| Compound | Space group | Case | Method | Remark | Result |
|---|---|---|---|---|---|
| hydroxylated α-Al2O3(0001) termination with 15.3 μ-OH/nm² | - | C atom (in C6H15O3Si; bonded to 2 H, O and C; one of 3 alike) of the adsorbed product of the step O-H* + Si(OEt)4 → O-Si(OEt)3* + EtOH, 0.73 nm⁻² coverage | r²SCAN+rVV10 | the product may have lower forms | min. C-H bond distance 1.09 Å; longest C-H bond distance 1.10 Å; length of the C–O bond 1.43 Å; d(C–C) 1.51 Å; height above the topmost non-hydrogen atom of the adsorbate-free surface 3.0 Å |
| surface reaction OSiO_ads → SiO_ads + O_ads on single-crystal Rh(111) | - | - | rev-vdW-DF2 | this method missed its lab check | ETS − EIS, with the adsorbed reactant as initial state 0.63 eV |
| CoLaGe3 | I4mm | r²SCAN geometry | r²SCAN | - | mean Fermi velocity vF 5.24 ×10⁵ m/s |
| InMe3 adsorbed on bare bixbyite In2O3(111) | - | 0.56 intact molecules per nm² | rev-vdW-DF2//r²SCAN+rVV10 | not checked against measurements; at best metastable, as a reacted form is lower in r2SCAN+rVV10 | adsorption energy, negative when adsorption is favourable -1.22 eV |
| a-InGaZnO (In:Ga:Zn = 10:1:1) | - | O atom (bonded to 3 In; 2.78 Å from the defect) at an O vacancy (charge +2; the missing O was bonded to 4 In; nearest metals In at 2.1 Å, In at 2.3 Å, In at 2.7 Å, In at 2.9 Å and In at 3.2 Å) | HSE06 on r²SCAN geometries | such values missed their lab check; a learned potential made the glass | ¹⁷O QCC (C_Q) 5.91 MHz |
| reaction of adsorbed CoCl2 with adsorbed Al to form adsorbed AlCl and adsorbed CoCl on Al/Co-terminated CoAl(110) | - | - | rev-vdW-DF2 | this method puts whole depositions too far uphill; the program warned about an electronic state | energy change of the surface reaction, each species adsorbed on its own -1.04 eV |
| missing O atom with 2 H atoms added, near the boundary of amorphous Al2O3 on amorphous InGa3Zn2O8 | - | 5.2 angstroms inside the Al2O3 (amorphous) from interface 1 | HSE06 | one site in one model | total spin moment in charge state +1 1 μB; Hirshfeld spin moment of the H atom carrying the most spin, charge state +1 0.50 μB |
| Ca and Si co-doped wurtzite Al0.75Sc0.25N (4.17% and 4.17% of cation sites, respectively) | - | fully relaxed, single Al32Sc12Si2Ca2N48 SQS | r²SCAN | the same calculation in r2SCAN+rVV10 missed its lab check | thickness-mode electromechanical coupling coefficient kt² 14.1 % |
| PF3 on Ni-terminated δ-Ni2Si(100), indexed with b < a < c | - | - | detailed balance with unit sticking on optB88-vdW//rev-vdW-DF2 | the same calculation in rev-vdW-DF2 missed its lab check on binding energies | lg(k_des/s⁻¹) at T = 200 °C 0.1; lg(k_des/s⁻¹) at T = 300 °C 2.9; lg(k_des/s⁻¹) at T = 400 °C 4.8 |
| amorphous InGaZnO4 with 6.9 OH groups/nm² | - | surface O atom (bonded to Zn and Ga, and to Si of the adsorbate; 0.5 Å below the adsorbate-free surface's top heavy atom) beside reacted Si2Cl6 (split into Cl5Si2 (on O) and Cl (on Ga)), 0.86 nm⁻² coverage | r²SCAN on r²SCAN+rVV10 geometries | one small patch, and a learned potential made the glass; the surface is metastable, as it has a lower form; other products may be lower | ground-state q_Bader(O) -1.48 e; Bader atomic charge q(O) in the core-hole final state, hole charge counted -0.89 e |
| Ca and Si co-doped wurtzite GaN (25% and 25% of cation sites, respectively) | - | stress-free, one Ga24Ca12Si12N48 SQS, homogeneous ferroelectric reversal along the path through the layered-hexagonal nonpolar reference | PBEsol | the same calculation in r2SCAN+rVV10 missed its lab check; real films switch at far lower fields | intrinsic Ec from the steepest slope of the path (forward) 36.3 MV/cm; intrinsic coercive field from the maximum slope of the switching path, backward 44.0 MV/cm |
| anatase TiO2 | - | (001) film strained 50% of the way to the lattice of LaNiO3, space group I41/amd, the ideal anatase cell's axes a ≤ b | LDA | the same calculation in r2SCAN+rVV10 missed its lab check; r2SCAN+rVV10 missed a lab check of how strain shifts anatase's soft mode | a-axis soft-mode frequency 237 cm⁻¹; polar soft-mode frequency ωSM along b 237 cm⁻¹; c-axis soft-mode frequency 348 cm⁻¹; proportion of the ionic dielectric response along a arising from the soft phonon 0.78; soft-mode fraction of the ionic dielectric tensor component ε_ion,bb 0.78; c-axis soft-mode contribution normalized to the c-axis ionic dielectric constant 1 |
| the aqueous cleavage of the Si-Si bond of Si(OH)F2-SiH3 (a cluster model of silicon) by HF2⁻ | - | 3 further explicit waters, etchant at 1 mol/L, associative path | PBE0-D3(BJ)/SMD//B3LYP-D4 | this method missed its lab check; the change with temperature is unreliable | common logarithm of the transition-state theory (TST) rate per bond per second in 1 molar etchant at 80 °C 2.2 |
| MgO | Fm-3m | Ba on Mg's site, neutral, 1e20 defects/cm³ | HSE06 (partly with r²SCAN force constants) + T-matrix and Boltzmann transport | the same calculation in r2SCAN missed its lab check | phonon thermal conductivity at 300 K with the defect's mass mismatch but unchanged force constants 43.7 W/(m·K); κL (300 K, defect IFC perturbation only) 36.8 W/(m·K) |
| Ge4Se3S | P-1 | As in an interstitial position, atomically ordered alloy | HSE06 | a lower state may be missing; a charge may not be stable; this method missed its lab check | (+3/+1) charge transition level above the VBM 0.20 eV; (+3/+1) charge transition level below the CBM 1.27 eV |
| AbA-BcB-CbC-stacked WSe2/MoSe2/WSe2 heterotrilayer (bottom layer first) | - | site order bottom to top, uppercase = anion, coherently strained layers | HSE06 on r²SCAN+rVV10 geometries | not checked against measurements | calculated band gap 1.61 eV |
| gaseous FeBr(CO)2 | - | name: bromodicarbonyliron | ωB97X-D3(BJ) | a ground state's spin is unsure | ZPE correction 0.422 eV; min. harmonic vib. freq. 40 cm⁻¹; max. harmonic vib. freq. 2218 cm⁻¹ |
| nitrogen substituting for oxygen in amorphous gallium zinc oxide with Ga:Zn = 1:1 | - | charge state 0, bond lengths N–Ga 1.88 and 1.92 Å, N–Zn 1.96 Å | r²SCAN | a learned potential made the glass | net atomic charge of that N from Bader analysis -1.18 e |
| amorphous HfO2 with 6.7 OH/nm² | - | reaction C5H13O3Si* + H2O → C5H14O3Si + OH* at a full inhibitor layer of trimethoxy(propyl)silane (bound by Si(nPr)(OMe)3 + H* → SiC5H13O2* + CH4O; 2.5 per nm²), 1.19 nm² supercell | r²SCAN+rVV10 | one patch of a glass that a learned potential made | dTS(H–O) of the bond formed in the reaction 1.15 Å; dTS(O–Hf) of the bond formed in the reaction 2.21 Å; dTS(O–H) of the bond cleaved in the reaction 1.22 Å; shorter of the two scissile oxygen–hafnium bond distances at the transition state 2.71 Å; oxygen–hafnium distance in the transition state for the longer of the two such bonds broken in the reaction 2.84 Å; minimum possible magnitude of the transition state's imaginary frequency 97 cm⁻¹ |
| Zr-terminated CrB-type ZrAl(010) with a flat, clean surface | - | cut with its top layer 0.96 Å above the next (Al) layer, primitive surface cell | PBEsol + Boltzmann transport | the same calculation in r2SCAN missed its lab check on pure metals | non-specularity 1 − p of electron scattering (0 if specular) 0.090; surface-scattering contribution to the resistivity–thickness product per surface, thick-film limit, averaged over current directions 1.81 μΩ cm nm; dρ/d(1/t) per surface in the thick-film limit, J ∥ [100] 0.35 μΩ cm nm; dρ/d(1/t) per surface in the thick-film limit, J ∥ [001] 3.28 μΩ cm nm; surface diffuseness 1 − p of the unrelaxed structure (0 = fully specular) 0.081; excess resistivity × film thickness per surface, thick-film limit, assuming completely diffuse surface scattering 20.09 μΩ cm nm |
| reaction Mo((CH3)3CN)* → Mo* + (CH3)3CN* on Mo/N-terminated β-Mo2N(001) | - | - | harmonic transition-state theory on RPBE//rev-vdW-DF2 | the program warned about an electronic state; the barrier may be too low, as DFT didn't follow the whole path | log10(kf/s⁻¹) at 200 °C 3.2; log10(kf/s⁻¹) at 300 °C 5.0; log10(kf/s⁻¹) at 400 °C 6.2 |
| surface reaction CH3C(C)CH3_ads → CH3C(C)CH2_ads + H_ads on single-crystal Ru(0001) | - | - | rev-vdW-DF2 | - | dTS(C-H), breaking bond 1.57 Å; magnitude of the imaginary frequency at the transition state in the rigid-slab approximation 972 cm⁻¹; net atomic Bader charges summed over the adsorbate in the transition state -0.63 e; ΔZPE‡ (forward) -0.16 eV |
| SiI3CH3(ads) → CH3(ads) + SiI3(ads) on Mo3Si(110) with Si termination | - | - | harmonic transition-state theory on r²SCAN+rVV10//rev-vdW-DF2 | the same calculation in rev-vdW-DF2 missed its lab check on barriers | log10(kf/s⁻¹) at 200 °C -6.5; log10(kf/s⁻¹) at 300 °C -3.1; log10(kf/s⁻¹) at 400 °C -0.7; log10 of the reverse rate coefficient in s⁻¹ per surface site at 300 °C, for unit coverages of the reacting species -4.2; reactive sticking coefficient at 300 °C (log10) -2.7 |
| bare TiN(100) | - | reaction RuCp2 → C10H9Ru* + H* (by C-H scission, with the H going to the surface's N; RuCp2 = bis(cyclopentadienyl)ruthenium), 1.16 nm² cell | RPBE//r²SCAN+rVV10 | not checked against measurements | reaction energy from the separated reactants to the adsorbed products 1.44 eV |
| aqueous-phase reaction between HF2⁻ and SiH3–OSiH3 (hydrogen silsesquioxane cluster model) that breaks the Si–O bond | - | associative pathway, 3 additional explicit waters, etchant concentration 1 mol/L | PBE0-D3(BJ)/SMD//B3LYP-D4 | this method missed its lab check; the change with temperature is unreliable | common logarithm of the transition-state theory (TST) rate per bond per second in 1 molar etchant at 80 °C 1.9 |
| peroxide center from intrinsic hole trapping (q = +2) in amorphous indium-gallium-zinc oxide with a metal atom ratio of 2:1:1 | - | location: within a few Å of O (VBM site), original bonds: Zn 1.92 Å, Zn 1.98 Å, Zn 2.09 Å, In 2.13 Å | r²SCAN | a learned potential made the glass; not checked against measurements, and a related check on crystals missed; one site in one model; the holes would rather be in the valence band | (+2/0) charge transition level below the CBM 1.40 eV; (+2/0) charge transition level above the VBM -0.05 eV |
| O2 as a molecular interstitial in an amorphous oxide with cation composition In:Zn = 1:1 | - | at a site beside a void where it rests at charge -1 as a superoxide ion, with O bonded to Zn at 1.99 Å, Zn at 2.09 Å, and O bonded to Zn at 2.32 Å, In at 2.41 Å | HSE06 (relaxed in HSE06) | a learned potential made the glass; not checked against measurements, and a related check on crystals missed; one site in one model; includes a lasting rearrangement of the glass | (-1/-2) charge transition level below the CBM 0.84 eV |
| InMe3 adsorbed on Mo(110), with half a layer of O in threefold hollows (2×1) | - | 0.89 intact molecules per nm² | rev-vdW-DF2 | not checked against measurements; at best metastable, as a reacted form is lower in r2SCAN+rVV10 | adsorption energy, negative when adsorption is favourable -0.79 eV |
| CH3N(CH)CH2CH(CH3)O adsorbed on the Ni(111) surface | - | - | rev-vdW-DF2 | - | q_Bader(ads) -0.66 e; ΔΦ upon adsorption (1 adsorbate per 0.85 nm²) -1.82 eV; maximum harmonic vibrational wavenumber of the adsorbate 3031 cm⁻¹ |
| diamond cubic Si | Fd-3m | interstitial Pd, in its lowest form at each charge | DD-r²SCAN | - | relaxation volume of the defect with charge 0 7.7 Å³; biaxial strain coefficient of the formation energy, (001) plane, tensile strain positive, charge state q = 0 -60 meV/%; strain derivative of the defect formation energy under uniaxial tension along [110], charge state 0 -28 meV/% |
| SiCl3N(CH3)2 adsorbed on the Si-terminated TiSi(210) surface (b < c < a) | - | - | detailed balance with unit sticking on r²SCAN+rVV10//rev-vdW-DF2 | the same calculation in rev-vdW-DF2 missed its lab check on binding energies | lg(k_des/s⁻¹) at T = 200 °C 8.4; lg(k_des/s⁻¹) at T = 300 °C 9.9; lg(k_des/s⁻¹) at T = 400 °C 11.0 |
| reaction RuCp2* → Ru(cyclo[CCHCHCHCH])(Cp)* + H* on Al-terminated RuAl(100) precovered with 22.3 Ru per nm² | - | surface cell area 1.61 nm² | harmonic transition-state theory on optB88-vdW//rev-vdW-DF2 | the same calculation in rev-vdW-DF2 missed its lab check on clean surfaces' barriers; it may split as it lands; the barrier may be far too high, as the path may not begin at the reactant's lowest pose; the program warned about an electronic state; the search may have missed a lower arrangement of the layer; may be too fast, as any rise to the separated fragments isn't counted | log10(kf/s⁻¹) at 200 °C -0.6; log10(kf/s⁻¹) at 300 °C 1.7; log10(kf/s⁻¹) at 400 °C 3.4 |